Sr6BiAl(BO3)6 (space group R-3), (11-20) surface by r2SCAN -> surface energy 1.0 J/m2
Sn2CdMgAs4 (space group I-4, no. 82), (211) face by r²SCAN+rVV10 -> surface energy 0.8 J/m2
Bi8AuPt3 (space group R-3, no. 148), (10-11) face by r2SCAN -> surface energy 0.5 J/m2
MgTm2Ge2 (space group P4/mbm, no. 127), (201) face by r2SCAN -> surface energy 1.3 J/m2
BiCa3O6 (space group R-3, no. 148), (11-23) face by r2SCAN -> surface energy 0.6 J/m2
In6Ni3La (space group Pmmn, no. 59), (001) face, no spin by r2SCAN -> surface energy 1.0 J/m2
AlInCu2Se3S (space group P1, no. 1), (11-1) face by r2SCAN -> surface energy 0.5 J/m2
MgSb2 (space group I4122, no. 98), (310) face by r2SCAN (remark: perhaps lowered by a distortion) -> surface energy 0.5 J/m2
RhBiSr2O6 (space group C2/m, no. 12), (001) face by r2SCAN -> surface energy 0.9 J/m2
molybdenum triiodide (space group P63/mcm, no. 193), (10-10) face by r²SCAN+U+rVV10 -> surface energy 0.1 J/m2
In5Co2Zr2Sc2 (space group P2/m, no. 10), (10-2) face by r2SCAN -> surface energy 1.3 J/m2
CaCu2Si2 (space group I4/mmm), (101) surface by r2SCAN -> surface energy 1.3 J/m2
LiNi4O5 (space group I4/m), (310) surface by r2SCAN -> surface energy 1.0 J/m2
CsCl-type MgPd (space group Pm-3m), (111) surface by r2SCAN -> surface energy 1.4 J/m2
YSb3Se6 (space group P21/m, no. 11), (100) face by r²SCAN+rVV10 -> surface energy 0.3 J/m2
Ga8Tb3 (space group Immm, no. 71), (112) face by r2SCAN -> surface energy 1.0 J/m2